Calculated properties

BFe₅Si₂ in I4/mcm by DFT (r2SCAN) -> formation energy -0.22 eV/atom
NdPPd in P6₃/mmc by DFT (r2SCAN) -> formation energy -1.39 eV/atom
PRuS in P2₁/c by HSE06 with spin-orbit coupling where it matters, at 300 K -> density-of-states mass of the holes in HSE06 1.39 mₑ
CdSe (11-20) surface in P6₃mc, atoms: as cut by r2SCAN+rVV10 -> semilocal ionisation energy 5.33 eV, semilocal electron affinity 4.29 eV; vs lab value: CdSe (wurtzite, P63mc): ionisation energy = 6.62 eV (photothreshold), electron affinity = 4.95 eV (300 K)
NTi₂Zr (100) surface in Cmmm by DFT (r2SCAN) (remark: on (100), with the saddle 0.72 eV below the gas) -> barrier to splitting gaseous H2O in r2SCAN 0.00 eV
Mn₃Pd₇ (31-1) surface in C2/m by DFT (r2SCAN) -> surface energy 1.76 J/m2
Br₂Hg₅ in C2/c by r2SCAN+rVV10 -> calculated band gap 0.71 eV
GeRh₂ (210) surface in Pnma by RPBE -> adsorption energy of O by RPBE 0.99 eV, adsorption energy of OH by RPBE 0.45 eV, adsorption energy of O less that of OH by RPBE 0.55 eV